First-principles data

* monoclinic C2H3CuN4 (space group P21/c): r2SCAN+rVV10 average atomic basin volume of copper from Bader analysis 14.8 Å^3, average atomic basin volume of carbon from Bader analysis 6.7 Å^3, average atomic basin volume of nitrogen from Bader analysis 12.8 Å^3, average atomic basin volume of hydrogen from Bader analysis 4.1 Å^3
* tetragonal Sc3ZrBi2 (space group P-4m2): r²SCAN average atomic basin volume of scandium from Bader analysis 14.1 Å^3, average atomic basin volume of zirconium from Bader analysis 25.1 Å^3, average atomic basin volume of bismuth from Bader analysis 39.9 Å^3
* trigonal Ti3Te4Se2 (space group P3m1): r2SCAN+rVV10 average atomic basin volume of titanium from Bader analysis 10.5 Å^3, average atomic basin volume of tellurium from Bader analysis 35.0 Å^3, average atomic basin volume of selenium from Bader analysis 30.0 Å^3
* cubic Ti4Ir2N (space group Fd-3m): r²SCAN average atomic basin volume of titanium from Bader analysis 9.5 Å^3, average atomic basin volume of iridium from Bader analysis 23.8 Å^3, average atomic basin volume of nitrogen from Bader analysis 11.8 Å^3
* triclinic Na14Fe2O9 (space group P-1): r2SCAN+U average atomic basin volume of sodium from Bader analysis 9.1 Å^3, average atomic basin volume of iron from Bader analysis 13.4 Å^3, average atomic basin volume of oxygen from Bader analysis 21.5 Å^3
* monoclinic Hf2ZrTaN4 (space group P2/m): r²SCAN average atomic basin volume of hafnium from Bader analysis 10.7 Å^3, average atomic basin volume of zirconium from Bader analysis 11.3 Å^3, average atomic basin volume of tantalum from Bader analysis 12.1 Å^3, average atomic basin volume of nitrogen from Bader analysis 11.7 Å^3
* monoclinic HgCd5O6 (space group C2/m): r²SCAN average atomic basin volume of mercury from Bader analysis 17.2 Å^3, average atomic basin volume of cadmium from Bader analysis 13.9 Å^3, average atomic basin volume of oxygen from Bader analysis 12.0 Å^3
* Cs2AlCl5 (space group P21/c): r2SCAN+rVV10 average atomic basin volume of cesium from Bader analysis 38.7 Å^3, average atomic basin volume of aluminum from Bader analysis 4.5 Å^3, average atomic basin volume of chlorine from Bader analysis 36.1 Å^3
* InGaAs2 (space group I-42d): r2SCAN+rVV10 average atomic basin volume of indium from Bader analysis 22.9 Å^3, average atomic basin volume of gallium from Bader analysis 16.8 Å^3, average atomic basin volume of arsenic from Bader analysis 30.4 Å^3
* monoclinic Rb2SeS3 (space group C2/c): r2SCAN+rVV10 average atomic basin volume of rubidium from Bader analysis 26.3 Å^3, average atomic basin volume of selenium from Bader analysis 26.7 Å^3, average atomic basin volume of sulfur from Bader analysis 29.8 Å^3
* monoclinic Yb(NO3)3 (space group P21/c): r2SCAN+rVV10 average atomic basin volume of ytterbium from Bader analysis 11.8 Å^3, average atomic basin volume of nitrogen from Bader analysis 5.7 Å^3, average atomic basin volume of oxygen from Bader analysis 14.0 Å^3
* Pd2ScF8 (space group C2/m): r²SCAN average atomic basin volume of palladium from Bader analysis 13.8 Å^3, average atomic basin volume of scandium from Bader analysis 8.2 Å^3, average atomic basin volume of fluorine from Bader analysis 14.0 Å^3
* Cr13Mn3 (space group Amm2): r²SCAN average atomic basin volume of chromium from Bader analysis 13.3 Å^3, average atomic basin volume of manganese from Bader analysis 13.6 Å^3
* TaNb3W4 (space group Pmmm): r²SCAN average atomic basin volume of tantalum from Bader analysis 14.9 Å^3, average atomic basin volume of niobium from Bader analysis 14.3 Å^3, average atomic basin volume of tungsten from Bader analysis 19.2 Å^3
* monoclinic CrFe2Rh2 (space group C2/c): r²SCAN average atomic basin volume of chromium from Bader analysis 10.5 Å^3, average atomic basin volume of iron from Bader analysis 11.3 Å^3, average atomic basin volume of rhodium from Bader analysis 16.5 Å^3
* monoclinic Na2CeUS4 (space group P2/m): r²SCAN average atomic basin volume of sodium from Bader analysis 9.6 Å^3, average atomic basin volume of cerium from Bader analysis 20.4 Å^3, average atomic basin volume of uranium from Bader analysis 21.4 Å^3, average atomic basin volume of sulfur from Bader analysis 33.7 Å^3
* Sr2MnPd4Ge3 (space group P-4m2): r²SCAN average atomic basin volume of strontium from Bader analysis 18.1 Å^3, average atomic basin volume of manganese from Bader analysis 14.7 Å^3, average atomic basin volume of palladium from Bader analysis 22.2 Å^3, average atomic basin volume of germanium from Bader analysis 19.4 Å^3
* triclinic C6H4BaN2O5 (space group P-1): r2SCAN+rVV10 average atomic basin volume of barium from Bader analysis 23.7 Å^3, average atomic basin volume of carbon from Bader analysis 9.0 Å^3, average atomic basin volume of oxygen from Bader analysis 15.5 Å^3, average atomic basin volume of nitrogen from Bader analysis 10.5 Å^3, average atomic basin volume of hydrogen from Bader analysis 6.0 Å^3
* tetragonal ScCo4Ge2 (space group P42/mnm): r²SCAN average atomic basin volume of scandium from Bader analysis 10.8 Å^3, average atomic basin volume of cobalt from Bader analysis 12.2 Å^3, average atomic basin volume of germanium from Bader analysis 16.9 Å^3
* monoclinic V3(PO4)4 (space group C2/c): r2SCAN+U+rVV10 average atomic basin volume of vanadium from Bader analysis 7.1 Å^3, average atomic basin volume of phosphorus from Bader analysis 2.9 Å^3, average atomic basin volume of oxygen from Bader analysis 15.3 Å^3
* cubic LiLu2Ir (space group Fm-3m): r²SCAN average atomic basin volume of lithium from Bader analysis 3.5 Å^3, average atomic basin volume of lutetium from Bader analysis 17.1 Å^3, average atomic basin volume of iridium from Bader analysis 39.6 Å^3
* tetragonal BaAuF4 (space group I4/mcm): r²SCAN average atomic basin volume of barium from Bader analysis 23.8 Å^3, average atomic basin volume of gold from Bader analysis 21.3 Å^3, average atomic basin volume of fluorine from Bader analysis 15.4 Å^3
* cubic Nb3Rh (space group Fm-3m): r²SCAN average atomic basin volume of niobium from Bader analysis 15.7 Å^3, average atomic basin volume of rhodium from Bader analysis 19.8 Å^3
* tetragonal Eu2UF8 (space group I4/mmm): r2SCAN+U average atomic basin volume of europium from Bader analysis 17.1 Å^3, average atomic basin volume of uranium from Bader analysis 17.9 Å^3, average atomic basin volume of fluorine from Bader analysis 15.7 Å^3